* non-crystalline 66.7Al2O3·23.8B2O3·9.5ZrO2: r²SCAN with HSE06's shift (remark: a learned potential made the glass) calculated Tauc gap 5.65 eV, refractive index (633 nm) 1.680
* non-crystalline Ge32As5Se63: r²SCAN with HSE06's shift (remark: a learned potential made the glass; this method failed a lab check: Tauc gap, between like materials) calculated Tauc gap 1.60 eV
* non-crystalline Ge44Sb21Se12S23: r²SCAN with HSE06's shift (remark: a learned potential made the glass; this method failed a lab check: Tauc gap, between like materials) calculated Tauc gap 0.555 eV
* non-crystalline Si0.7Mg0.3O0.959N0.494: r²SCAN with HSE06's shift (remark: a learned potential made the glass) calculated Tauc gap 5.25 eV, refractive index (633 nm) 1.705
* amorphous Hf39Al31La30 oxide: r²SCAN with HSE06's shift (remark: a learned potential made the glass) calculated Tauc gap 5.80 eV, refractive index (633 nm) 1.966
* non-crystalline 72.6HfO2·27.4Al2O3: r²SCAN with HSE06's shift (remark: a learned potential made the glass) calculated Tauc gap 5.74 eV, refractive index (633 nm) 1.951
* non-crystalline Ge40As13Te16S31: r²SCAN with HSE06's shift (remark: a learned potential made the glass; this method failed a lab check: Tauc gap, between like materials) calculated Tauc gap 0.679 eV
* non-crystalline 51HfO2·40ZrO2·9SrO: r²SCAN with HSE06's shift (remark: a learned potential made the glass) calculated Tauc gap 5.35 eV, refractive index (633 nm) 2.079